First-principles data

When TaCoIrAl5 (P1) is calculated with DFT-HSE06, the density of states within about 0.4 eV of the Fermi level is 0.313 states/eV per atom. When Mn2Rh5Cu (I4/mmm) is calculated with DFT-PBEsol (remark: not the ground state), the density of states within about 0.4 eV of the Fermi level is 1.244 states/eV per atom and the largest spin moment on one atom is 2.997 μB. We ran r2SCAN+D3(BJ) on Zr2Pt2Se5Te3 (P3m1) (+2.4% biaxial strain in the (0001) plane, other dimensions held) and found that its density of states within about 0.4 eV of the Fermi level is 0.314 states/eV per atom, its energy relative to the unstrained cell is 13.56 meV/atom and its mean in-plane stress, positive in tension is 3.540 GPa. When Fe2Au5Si (Pbam) is calculated with r2SCAN+rVV10 (remark: not the ground state), the density of states within about 0.4 eV of the Fermi level is 0.486 states/eV per atom, the spin polarisation near the Fermi level is -43.96 % and the largest spin moment on one atom is 3.218 μB. We ran DFT-PBEsol on Hf2Zr6ON (I4/mmm) and found that its density of states within about 0.4 eV of the Fermi level is 0.804 states/eV per atom. We ran DFT-r2SCAN on IrGe4 (P3121) (-1.5% biaxial strain in the (0001) plane) and found that its density of states within about 0.4 eV of the Fermi level is 0.216 states/eV per atom, its energy relative to the unstrained cell is 6.216 meV/atom and its mean in-plane stress, positive in tension is -3.839 GPa. We ran DFT-PBEsol on Mo2As2P (Amm2) and found that its density of states within about 0.4 eV of the Fermi level is 0.280 states/eV per atom and its energy relative to the Imm2 order with 30% unlike pairs is -76.05 meV/atom. When Pt3PbSb2 (Cmcm) is calculated with SOGGA11, the density of states within about 0.4 eV of the Fermi level is 0.448 states/eV per atom. When V15Nb (Cmmm) is calculated with DFT-PBEsol, the density of states within about 0.4 eV of the Fermi level is 1.593 states/eV per atom. We ran DFT-r2SCAN on SrMgCoGa2 (P4/mmm) (spins ferromagnetic) (remark: doubtful: the average over energy may be far from the value at the Fermi level itself, and can even change the other way) and found that its density of states within about 0.4 eV of the Fermi level is 0.308 states/eV per atom. When CoRu5Sn6 (C2/m) is calculated with DFT (LDA), the density of states within about 0.4 eV of the Fermi level is 1.166 states/eV per atom, the spin polarisation near the Fermi level is -15.38 % and the largest spin moment on one atom is 0.891 μB. We ran optB88-vdW on Cr5B3 (I4/mcm) (at 6 GPa) and found that its density of states within about 0.4 eV of the Fermi level is 0.782 states/eV per atom. We ran DFT (LDA) on FeIr2Zn (R-3m) (spins tetrahedral) (remark: doubtful) and found that its density of states within about 0.4 eV of the Fermi level is 0.947 states/eV per atom and its energy relative to the parallel start is 62.40 meV per Fe atom. We ran DFT (LDA) on Ba3Cr2O8 (barium chromate(V)) (R-3m) (+2.25% biaxial strain in the (10-10) plane, other dimensions held) and found that its density of states within about 0.4 eV of the Fermi level is 0.406 states/eV per atom, its spin polarisation near the Fermi level is 92.49 %, its largest spin moment on one atom is 0.841 μB, its energy relative to the unstrained cell is 9.786 meV/atom and its mean in-plane stress, positive in tension is 4.349 GPa. When NbZr3Se5Te3 (P3m1) is calculated with DFT-PBEsol, the density of states within about 0.4 eV of the Fermi level is 0.553 states/eV per atom. We ran rVV10 on TiWS3Se (P3m1) and found that its density of states within about 0.4 eV of the Fermi level is 0.315 states/eV per atom, its shear modulus (Hill average) is 25.63 GPa, its Young's modulus (Hill average) is 65.96 GPa, its elastic constant C11 is 172.0 GPa, its elastic constant C12 is 50.29 GPa and its elastic constant C13 is 13.14 GPa.